Computed values

Within rev-vdW-DF2, the reaction SiH2SiH2* → 2 SiH2* on Si/Ti-terminated C54-TiSi2(131) (axes a < b < c) (remark: not checked against measurements) is found to have a reaction energy at infinite separation of the adsorbed species of -0.94 eV. Within r2SCAN+rVV10, AlEt3 adsorbed on a free monolayer of WSe2 (molecular adsorbate, areal density 0.66 nm⁻²) is found to have a net charge of the adsorbed species by Bader partitioning of -0.03 e and a vacuum energy level shift on adsorption of 0.12 eV. Within r2SCAN, La-substituted Al0.67Sc0.33N in the layered hexagonal phase, kept flat, with La at 12.5% cation-site occupancy (0 GPa, Al26Sc16La6N48 quasirandom supercell, single configuration) (remark: not checked against measurements) is found to have an a-axis lattice constant of 3.602 Å and a unit-cell parameter c of 4.378 Å. WOCl4 on the bare p(2×2)-reconstructed Si(100) surface with buckled dimers (coverage 0.85 per nm², reacted: split into WOCl2 (on Si) and 2 × Cl (on Si), 2 W-Cl bonds opened) was studied in rev-vdW-DF2//r2SCAN+rVV10 (remark: the same calculation in r2SCAN+rVV10 missed its lab check; other products may be lower), where its reactive adsorption energy from the gas (negative if exothermic) equals -3.84 eV. Within r2SCAN+rVV10, the etch step (*O)3Si(NH2) + HF(g) + H2O(g) → (*O)2SiF(NH2) + *OH + H2O(g) (HF breaking the Si-O back bond, with H2O as the proton's relay) on OH-terminated SiO2(101) (α-cristobalite, single silanols, 4.9 OH nm⁻²) (simulation box with 1.63 nm² in-plane area) is found to have a ΔE_ZPE, adsorbed reactant to TS of 0.03 eV, a ZPE correction to the transition-state energy relative to the separated reactants of 0.23 eV, a ΔZPE for co-adsorption of both molecules prior to reaction of 0.19 eV and a zero-point contribution to ΔE_rxn from separated reactants to separated products of 0.12 eV. the reaction SiHOH* → SiOH* + H* on Mo/Si-terminated tetragonal MoSi2(110) was studied in rev-vdW-DF2 (remark: this method missed its lab check), where its barrier height from the adsorbed reactant to the transition state equals 0.67 eV. Within transition-state theory on rev-vdW-DF2//r2SCAN+rVV10, (ethylcyclopentadienyl)(pyrrolyl)ruthenium adsorbed on amorphous MoO3 with an OH density of 4.1 nm⁻², as a model of native Mo oxide (1.46 nm² of surface per supercell) (remark: not checked against measurements; one patch of a glass that a learned potential made) is found to have an Arrhenius activation energy of molecular desorption at 250 °C of 1.22 eV, a log10 of the rate coefficient for molecular desorption in s⁻¹ at 150 °C of 3.7, a log10 of the rate coefficient for molecular desorption in s⁻¹ at 250 °C of 6.5, a log10 of the rate coefficient for molecular desorption in s⁻¹ at 350 °C of 8.4 and a log10 of the rate coefficient for molecular desorption in s⁻¹ at 450 °C of 9.7. An O atom (of a hydroxyl; neighbours Ga at 1.88 Å (which has 4 O), Zn at 2.27 Å (5 O); H at 0.983 Å; 0.98 Å from the defect) at interstitial H (charge -1; as a hydroxyl; nearest metals Zn at 2.2 Å, Ga at 2.4 Å, Ga at 2.6 Å, In at 2.7 Å and Ga at 3.1 Å) in am-InGaZnO4 was studied in HSE06 on r2SCAN geometries (remark: such values missed their lab check; a learned potential made the glass; the structure isn't a minimum in HSE06; metals trap two of the electrons, and in HSE06 such forms are almost never as stable as charge +1; includes a lasting rearrangement of the glass), where its oxygen-17 quadrupolar coupling C_Q equals 5.70 MHz and its EFG asymmetry parameter η equals 0.77. Within r2SCAN+rVV10, SiH4 on clean RuO2(110) (molecular adsorbate, areal density 0.85 nm⁻²) (remark: the slab's magnetism is unchecked; the slab's magnetism is probably much exaggerated; at best metastable, as a reacted form is lower in r2SCAN+rVV10) is found to have a minimum Si-O distance between adsorbate Si and surface O of 1.82 Å, a minimum H-Ru distance between adsorbate H and surface Ru of 1.75 Å and a largest Si-H bond length change, adsorbed minus free molecule of 0.190 Å. one Ir atom on a free-standing pristine MoTe2 monolayer with the trigonal prismatic 1H structure (at the saddle point for penetration through the sheet) was studied in r2SCAN+rVV10, where its perpendicular distance from the mid-plane of the sheet equals 2.30 Å, its Ir Bader charge equals -0.60 e, its μ_Ir (Hirshfeld) equals 0.33 Bohr magnetons, its total spin magnetic moment equals 1 Bohr magnetons, its r_min(Ir–Mo) equals 2.44 Å and its r_min(Ir–Te) equals 2.45 Å. The etch step (*N)2(*NH)SiCl + HF(g) → (*N)2(*NH)SiF + HCl(g) (HF replacing Cl) on β-Si3N4(0001) with 6.0 Cl and 6.0 NH per nm² (1.50 nm² cell) was studied in r2SCAN+rVV10 (remark: charges from the smooth valence density), where its net atomic charge of the reacting Si in the TS from Bader analysis equals 2.96 e, its net atomic charge of the reacting Cl in the TS from Bader analysis equals -0.65 e, its net atomic charge of the reacting F in the TS from Bader analysis equals -0.81 e and its net atomic charge of the reacting H in the TS from Bader analysis equals 0.70 e. A Br atom (in Br2Si; bonded to Si) of reacted SiBr4 (split into Br2Si (on O and Ru) and 2 × Br (on Ru)) on (0001) face of ruthenium with 25% of its hcp hollows filled by oxygen in a 2×2 superstructure (coverage = 0.99/nm2) was studied in r2SCAN ΔSCF on r2SCAN+rVV10 geometries (remark: its lab check passed, but had no case like this; other products may be lower), where its BE(Br 3d5/2) relative to the Fermi edge with single-line experimental calibration equals 68.74 eV. LuTe3 (space group Cmcm) (r2SCAN structure, axes a < c < b) was studied in r2SCAN + Boltzmann transport with a constant mean free path (remark: this method missed its lab check; without dispersion, so weakly bound layers or chains may lie too far apart; so anisotropic that a polycrystal's value can lie far from the mean; numerically unsure, as it hardly conducts in one direction), where its apparent carrier concentration from the magnitude of the mean Hall coefficient at 295 K equals 1.93 ×10²² cm⁻³. Within rev-vdW-DF2, NCCN adsorbed on Rh(111) is found to have a net charge of the adsorbed species by Bader analysis of -0.66 e, a change in work function due to adsorption of one adsorbate per 1.01 nm² of 0.73 eV and a highest adsorbate normal-mode frequency (harmonic approximation) of 2189 cm^-1. The removal of one surface atom as Al(g) on N-adsorbed Al(111) (θ = 4.8 N/nm², initially adsorbate-free surface) (periodic surface cell, 0.83 nm² in area) was studied in r2SCAN+rVV10 (remark: not checked against measurements; a rebuilt layer, which a real surface needn't reach; an upper bound), where its E_removal (easiest site found, any ligands from the surface) equals 4.50 eV. Within HSE06 (partly with r2SCAN force constants) + T-matrix and Boltzmann transport, a Sn dopant on a Si site in 4H-SiC (4H, Si(h) site, neutral defects at 1×10²⁰ cm⁻³, directionally averaged) (remark: the same calculation in r2SCAN missed its lab check; from a small supercell, whose images affect the defect strongly) is found to have a reduction in lattice thermal conductivity at 300 K of 63 % and an increase in inverse thermal conductivity at 300 K of 3.6 m K/kW. Within ωB97M-V//r2SCAN+rVV10, the reaction NH2* + BuPO3H2 → O2P(OH)Bu* + NH3 (BuPO3H2 = butylphosphonic acid) on AlN(0001) with three NH2 and one NH3 per four surface Al atoms (1.00 nm² of surface per supercell) (remark: r2SCAN+rVV10 missed its lab check on barriers; a higher saddle may lie on the way; the polar slab has an unscreened field) is found to have a surface reaction barrier starting from the adsorbed state of 2.83 eV and a transition-state energy referenced to the reactants at infinite separation of 1.82 eV. benzotriazole adsorbed on bare Mo(110) (molecular adsorbate, areal density 0.89 nm⁻²) was studied in r2SCAN+rVV10, where its distortion energy of the surface on adsorption equals 0.48 eV, its distortion energy of the adsorbate, E_dist,ads equals 2.44 eV, its ΔE_int of the deformed adsorbate and slab equals -7.01 eV and its non-local dispersion part of the adsorption energy equals -0.90 eV. RuZr5Sb3 (space group P6_3/mcm, No. 193) (r²SCAN geometry) was studied in LAK + Boltzmann transport with a constant mean free path (remark: the same calculation in r2SCAN missed its lab check; the mean Hall coefficient's sign depends on the scattering that is assumed), where its apparent carrier concentration from the magnitude of the mean Hall coefficient at 295 K equals 4.48 ×10²² cm⁻³ and its carrier Hall mobility normalised to a mean free path of 1 nm at 295 K equals 0.681 cm² V⁻¹ s⁻¹. Within r2SCAN + Boltzmann transport with electron-phonon scattering, MgSr (space group Pm-3m, No. 221) (remark: this method missed its lab check) is found to have an intrinsic (phonon-limited) resistivity ρ at 295 K of 18.1 μΩ·cm and a phonon-limited electron mean free path at 295 K, calculated as ρλ divided by the phonon-limited resistivity of 7.91 nm. Within ωB97M-V//ωB97X-D3(BJ), gaseous GeH2(OtBu) (name: (tert-butoxo)dihydridogermanium) (remark: not checked against measurements) is found to have an adiabatic ionisation energy of 6.95 eV. CH3CCHCCH2 adsorbed on Al/Ni-terminated NiAl(110) was studied in rev-vdW-DF2, where its net charge of the adsorbed species by Bader analysis equals -1.63 e, its change in work function due to adsorption of one adsorbate per 0.94 nm² equals -0.55 eV and its highest adsorbate normal-mode frequency (harmonic approximation) equals 3020 cm^-1. Randomly placed Si atoms on Ta sites in Ta2Si (space group I4/mcm) (6.2 per 100 lattice sites, or 9% of the Ta sites) was studied in PBEsol, where its typical nearest-neighbor distance d(Si–Si) equals 2.48 Å, its typical interatomic distance from silicon to the closest tantalum atom equals 2.59 Å and its typical nearest-neighbor distance d(Ta–Ta) equals 2.82 Å. Within r2SCAN on r2SCAN+rVV10 geometries, an O atom (bonded to Ru; accepting an H bond from O; one of 2 alike) of intact adsorbed RuO4 on hydroxylated monoclinic ZrO2(-111) surface (4.5 bridging OH/nm²) (coverage = 0.75/nm2) (remark: a bond of the surface opens) is found to have a net Bader charge of the oxygen atom in the ground state of -0.61 e and a spread of the O 1s initial-state shifts across like atoms (highest minus lowest) of 0.21 eV.